Simulation summary

crystal & symmetry & functional & remark & magnetic moment per atom [μB per atom] \\
\hline
YCuSb & F$\bar{4}$3m & r2SCAN meta-GGA & - & 0.00 \\
ThCu$_2$GeSi & I4mm & r2SCAN meta-GGA & - & 0.00 \\
Ba$_2$ClF$_3$ & P$\bar{3}$m1 & r2SCAN meta-GGA & - & 0.00 \\
9R-barium metasilicate & - & r2SCAN meta-GGA & - & 0.00 \\
BaPtGe & P2$_1$3 & GGA-PBE & - & 0.00 \\
UOs2Si2 & I4/mmm & r2SCAN meta-GGA & - & 0.00 \\
rhombohedral PrWN3 & R3c, no. 161 & r2SCAN meta-GGA & 4f moments left out & 0.00 \\
La$_3$Cu$_4$Sn$_4$ & Immm & r2SCAN meta-GGA & - & 0.00 \\
Mo2N & I41/amd & r2SCAN+rVV10 & - & 0.00 \\
LiReAl & P4/nmm & r2SCAN+rVV10 & - & 0.00 \\
ScPS & Cmcm & r2SCAN meta-GGA & - & 0.00 \\
K$_2$CuVSe$_4$ & Fddd & r2SCAN+rVV10 & - & 0.00 \\
Sr$_4$PCl$_5$ & Immm & r2SCAN+rVV10 & - & 0.00 \\
Nb$_2$Mo$_3$O$_{13}$Cl$_2$ & Pm & r2SCAN+rVV10 & - & 0.00 \\
Pa3Sb4 & I-43d & GGA-PBE & - & 0.34 \\
Mg4HgCl10 & R-3m & r2SCAN+rVV10 & - & 0.00 \\